Computed values

Task: estimate the GGA-PBEsol result for In<sub>2</sub>RuFeO<sub>6</sub> (R3, #146) (on the lattice of Bi2RuFeO6) (remark: doubtful).
Answer: mean nearest-neighbor separation 2.054 Å and avg. NN distance at the In site (6 neighbors) 2.266 Å

Task: estimate the DFT-LDA result for Ni4GeSi3 (Pm).
Answer: unit cell dimension a 5.090 Å, unit cell dimension b 3.365 Å, c 5.523 Å, crystallographic density D<sub>x</sub> 6.875 g/cm^3, mean nearest-neighbor separation 2.255 Å and cell angle beta (conventional cell) 90.06 °

Task: estimate the GGA-PBE result for Ti2PtPdSi2 (Pmn21) (+2% biaxial strain in the (100) plane).
Answer: average volume per atom 15 Å^3/atom

Task: estimate the GGA-PBE result for Cu2Mn2AsSb (P21/m).
Answer: theoretical band gap 0.0 eV